rev-vdW-DF2 predicts that CH2CH(CH)O adsorbed on Ir(111) has a shortest adsorbate-to-substrate C–Ir bond distance of 1.88 Å, a shortest adsorbate-to-substrate O–Ir bond distance of 1.98 Å, a longest intra-adsorbate C-H bond length of 1.11 Å, a longest C-C bond length in the adsorbate of 1.55 Å and an internal C-O bond length of the adsorbate of 1.41 Å.